First-principles data

1. CdPbN2 in I-42d: r²SCAN (remark: without LO-TO splitting) highest phonon wavenumber at q = 0 (without LO–TO splitting) 544 cm^-1
2. trigonal TaTi5C6 in P-3m1: HSEsol theoretical energy band gap 0.0 eV
3. tetragonal Cu3AsTe4 in I-42m: PBEsol mean density of states in a window of roughly ±0.2 eV centred on EF 0.382 states/eV per atom, modulus of rigidity (Hill average) 19.73 GPa, E_VRH 53.39 GPa, single-crystal elastic constant C11 79.89 GPa, single-crystal elastic constant C12 52.66 GPa, single-crystal elastic constant C13 50.97 GPa
4. monoclinic MoIrCuAl3 in P2/m: r²SCAN V/N 17 Å³/atom
5. Sr3ZnO in Pm-3m: SCAN E_form -1.2 eV/atom
6. HfW3B4 in Pmm2: LAK (remark: doubtful: it includes the strain energy of another functional's geometry) E_form -0.5 eV/atom
7. tetragonal LaTi2Mn3 in P4/mmm: PBEsol net magnetization 0.8 μB/atom
8. CsLiPtF6 in P312: r²SCAN V/N 18 Å³/atom
9. rhombohedral AlIrF6 in R-3: r²SCAN mass density 6.127 g/cm^3, mean nearest-neighbor separation 1.832 Å, cell parameter a 4.869 Å, c 13.20 Å, average distance d_avg from Ir to the 6 nearest atoms 2.018 Å, average distance d_avg from Al to the 6 nearest atoms 1.806 Å
10. trigonal InGe2Te3 in P-3m1: PET-MAD-S 1.6 (machine-learned potential) min. optical phonon freq. at Γ (imag. as negative) -55.88 cm^-1
11. CdHfO3 in R-3, +0.8% biaxial strain in the (10-10) plane: PBEsol (remark: without LO-TO splitting) highest phonon wavenumber at q = 0 (without LO–TO splitting) 635 cm^-1
12. orthorhombic LuScIn2N4 in Cmmm: MACE-MPA-0 (machine-learned potential) E_form -0.8 eV/atom
13. monoclinic WNi2Pd2 in Cm: rVV10 (remark: doubtful: it includes the strain energy of another functional's geometry) WPd4–WNi4 mixing energy (I4/m endmembers as reference) 53.42 meV/atom
14. tetragonal HgCdC4N4S4 in I-4, uniaxial [100] strain of +3%, laterally clamped: r²SCAN static dielectric constant κ 7
15. monoclinic CuAgGe2N2O2 in Pm: MACE-MPA-0 (machine-learned potential) min. optical phonon freq. at Γ (imag. as negative) 61.87 cm^-1
16. tetragonal Sc4Nb4Sn3Ge in I4mm: r2SCAN+SOC V/N 21 Å³/atom
17. rhombohedral MgHfN2 in R-3m, -1.5% [0001] uniaxial strain: LDA energy difference ΔE with respect to the unstrained lattice 2.784 meV/atom, uniaxial stress σ (positive in tension) -5.490 GPa
18. TiWInC in P63mc: TM V/N 14 Å³/atom
19. orthorhombic BaCa2FeO5 in Immm: PBEsol (remark: doubtful) θD from elastic constants 524.4 K
20. MgY2HfO6 in R3: LDA (remark: doubtful: it includes the strain energy of another functional's geometry) E_form -3.7 eV/atom
21. trigonal Mg2Cd4S3Se3 in P3m1, (0001) in-plane biaxial strain of +2%, no out-of-plane cell relaxation: PET-MAD-S 1.6 (machine-learned potential) energy difference ΔE with respect to the unstrained lattice 7.733 meV/atom, avg. in-plane stress (+ = tension) 2.270 GPa
22. NbRhNi in I4mm, on the lattice of NbRhAu: HSE06 theoretical energy band gap 0.0 eV
23. orthorhombic BaSnZnSb2 in Cmc21: AM05 mean density of states in a window of roughly ±0.2 eV centred on EF 0.108 states/eV per atom
24. tetragonal SrPdZn3 in I4mm: AM05 V/N 20 Å³/atom